* Na3CaCrRe3B8P16 (R3m), temperature: 300: Boltzmann equation in r²SCAN r2SCAN BTE lattice thermal conductivity at 300 K, averaged over x, y and z 15.92 W/m·K, r2SCAN phonon thermal conductivity κph in the direction of poorest heat conduction at 300 K 4.28 W/m·K, ratio of the largest to the smallest principal lattice thermal conductivity at 300 K calculated with r2SCAN 5.1, mean phonon Γ/ω (r2SCAN, 300 K) 0.4 %
* KAcTe2 (R-3m): r²SCAN+rVV10 formation energy per atom -1.76 eV atom⁻¹
* KBeAlAsP (Imm2), temperature: 300: r²SCAN+rVV10 r2SCAN BTE lattice thermal conductivity along c at 300 K 1.66 W/m·K
* Mn3GeAs4 (I-42m), (001)-oriented surface: r2SCAN WF 5.18 eV
* YAlS3 (Ama2): evGW0 calculated band gap 4.35 eV
* BaAgO2 (P4/mmm): r2SCAN cell volume per atom 16.7 Å^3/atom
* HfTaN2 (Pbcm): anisotropic Eliashberg theory in r²SCAN Tc within anisotropic Migdal-Eliashberg theory at the r2SCAN level 1.1 K
* LiCu2Al (Fm-3m), spin-orbit: if heavy: r2SCAN electrical resistivity of a square nanowire 8 nm wide at 300 K (r2SCAN, with any SOC correction) 12.5 μΩ-cm
* Tl2PdSe2 (Pbam), temperature: 300: Boltzmann equation in r²SCAN mean phonon Γ/ω (r2SCAN, 300 K) 7.5 %, relative coherence contribution to the lattice thermal conductivity at 300 K (r2SCAN) 21 %
* Li2PdAg2 (R-3m): rev-vdW-DF2 formation energy per atom -0.24 eV atom⁻¹
* Ba2HfNbO6 (Fm-3m): r2SCAN theoretical density 7.53 g cm⁻³, formation energy ΔEcp relative to the most competing phases 34 meV atom⁻¹, atomization energy per atom 6.74 eV atom⁻¹, DOS at the Fermi level 0.24 per eV per atom
* CaTe2 (Pa-3): r²SCAN+rVV10 net magnetization 0.00 μ_B/atom